Task: estimate the rev-vdW-DF2 result for CH2CH2OH on the (110) surface of molybdenum precovered with 10.7 oxygen atoms per nm² (simulation cell of 1.12 nm² in the surface plane) (remark: the layer rearranges into a lower form than its reference; the layer has a lower arrangement that the search missed).
Answer: closest C(ads)–Mo(surf) contact 2.30 Å, closest O(ads)–Mo(surf) contact 2.27 Å, longest C–H bond in the adsorbed species 1.11 Å, C–C bond length in the adsorbate 1.51 Å, d(C–O) in the adsorbate 1.51 Å and d(O–H) in the adsorbate 0.98 Å